The (100) surface of EuCuOSe in P4/nmm (7.8 Å film) was studied in DFT-PBEsol, where its density of states within about 0.2 eV of the Fermi energy equals 1.487 states/eV per atom, its degree of spin polarisation around EF equals 89.17 % and its largest local magnetic moment (spin contribution) equals 6.220 Bohr magnetons.
Sb substituting for Ga in hexagonal GaS (on 1 of 16 sublattice sites) was studied in rVV10, where its ΔE_sub equals 2.51 eV.